First-principles data

MgZrIrIn (F-43m) by HLE17 => conduction-band effective mass 0.71 m0
TlPbTeI (R3m) by PBEsol (remark: doubtful) => conduction-band effective mass 0.21 m0
KRb3Br4F4 (Amm2) by r²SCAN+D3(BJ)-ATM => conduction-band effective mass 1.26 m0
ScAlO3 (scandium orthoaluminate) (R-3c) by r²SCAN+D3(BJ)-ATM => conduction-band effective mass 2.23 m0